Formula	Symmetry	System	Theory	Transition level above valence band (+1/0) [eV]	Transition level below conduction band (+1/0) [eV]	Transition level above valence band (0/-1) [eV]	Transition level below conduction band (0/-1) [eV]
monoclinic Br2 La1 S2 Sb1	P2₁/c	Zr dopant on a La site (Zr_La), site 4e at 0.38 0.62 0.26	HSE06	2.11	0.88	2.75	0.24